compound & space group & case & method & remark & result \\
\hline
Si$_2$CN$_4$ & Aea2, no. 41 & -2.4% uniaxial strain parallel to [100] & HISS & without LO-TO splitting & maximum zone-center phonon frequency (no LO-TO splitting) 2395 cm^-1 \\
Ga$_2$AlPBi$_2$ & Imm2, no. 44 & - & DFT (PBEsol) & - & atomic volume 27.4 Å³ per atom \\
MnFeInGa & Pmmm, no. 47 & (010) in-plane biaxial strain of -3%, no out-of-plane cell relaxation & PBEsol+DMFT & - & max. long-lived d moment (PM state) 3.083 Bohr magnetons; max. d-shell μ$_{inst}$ 3.336 Bohr magnetons \\
MgPtP & P$\bar{6}$m2, no. 187 & - & DFT (r2SCAN) & - & electronic density of states near the Fermi level (within about 0.2 eV) 0.309 states/eV per atom; average Fermi velocity 9.117 10⁵ m/s; ħω_p (directional average) 6.470 eV; intraband plasma energy for polarisation parallel to the basal plane 7.179 eV; Drude plasma energy ħω_p along the c axis 4.744 eV; direction-averaged ρλ 11.27 10⁻¹⁶ Ω m² \\
Sc$_3$InN$_4$ & I4/mmm, no. 139 & - & DFT (r2SCAN) & - & atomic volume 11.8 Å³ per atom \\
Zn5S3Se2 & R-3m & - & DFT (r2SCAN) & - & E$_{form}$ -0.61 eV atom⁻¹ \\
Li$_2$BeSiTe$_4$ & I$\bar{4}$, no. 82 & under an applied pressure of 2 GPa & hybrid DFT (HSE06) & - & calculated minimum vertical band gap 2.499 eV \\
Ca$_2$SiTe$_4$ & I$\bar{4}$2m, no. 121 & - & GAM & doubtful: the cell is unstable against strain in DFT & compression modulus 15 GPa \\